DFT results

crystal	space group	system	functional	remark	result
β-Si3N4(0001) with 6.0 NH2 and 6.0 NH per nm²	-	band of the antisymmetric N-H stretch of weakly hydrogen-bonded NH2 bonded to Si (4 modes per cell) at the reacting site before the step N-MoF5* + N2H4 → N-MoF4(NHNH2)* + HF (earlier: MoF6 binds at N-H and loses F as HF; one surface proton had also moved), 1.5 nm² cell	GGA-PBEsol	-	d_avg of the bonds involved in the stretching mode 1.021 Å
bulk NiCl2	R-3m	etch reaction NiCl2(s) + NH3(g) → NiCl2(NH3)(g)	RPBE//r²SCAN+rVV10	only r2SCAN+rVV10 has a lab check's verdict	overall reaction energy per atom removed 0.04 eV
bare (100)-oriented TiN surface	-	ordered monolayer of the carboxylic acid C5H10O2 (R-COOH → RCOO* + ½ H2, R = butyl), surface density 3.2 molecules per nm², 2 in each cell	optB88-vdW on rev-vdW-DF2 geometries	this kind of calculation missed its lab check; such changes were mostly too negative; noisy by about 0.05 eV	work function shift relative to the uncoated surface 0.24 eV
ferroelectric Pca2_1 Hf0.5Zr0.5O2(001) film sandwiched between Ti-terminated TiN(111) electrodes under short-circuit conditions	-	8 cation planes thick, ordered alloy, rock-salt TiN strained to fit the film, abrupt single-domain model, polarization counted from cubic fluorite, with 1/6 O added for each outermost cation at its top interface	RPBE on r²SCAN+rVV10 geometries	not checked against measurements; sensitive to spin	Δ[(φ_n,top + φ_n,bottom)/2] between polarization states (up − down) 0.19 eV